PBE gives Ir₂CoAl₃ in C2/m, No. 12 (+2.4% [010] uniaxial strain, lateral dimensions fixed) a magnetic moment of 0.03 μ_B/atom.
PBE predicts that LaErPAs in R3m, No. 160 (+1.5% [0001] uniaxial strain, lateral dimensions fixed) has a magnetic moment of 0.71 μ_B/atom.
PBEsol gives MnFeNi₆ in Fm-3m, No. 225 a magnetic moment of 1.24 μ_B/atom.
PBE gives Sr₃TiRuO₇ in I4mm, No. 107 (remark: doubtful) a magnetic moment of 0.06 μ_B/atom.
PBEsol predicts that R-phase BiFeO₃ (remark: not the ground state) has a magnetic moment of 0.64 μ_B/atom. Measurements on BiFeO3 (perovskite) find a saturation moment per atom of 0.01 μB (in a saturating field, 5 K, weak ferromagnetism of canted antiferromagnet, epitaxial film, SQUID magnetometry).
SCAN gives L12 Ni3Pt in Pm-3m a magnetic moment of 0.70 μ_B/atom. Measurements on Ni3Pt (Pm-3m) find a saturation moment per atom of 0.415 μB (Cu3Au type, 0 K, ordered state).
PBE predicts that CrTaN₂ in P4/mmm, No. 123 ((100)-layered antiferromagnetic order) has a magnetic moment of 0.00 μ_B/atom.
revTPSS predicts that CoCu₂Ag in P2/m, No. 10 has a magnetic moment of 0.45 μ_B/atom.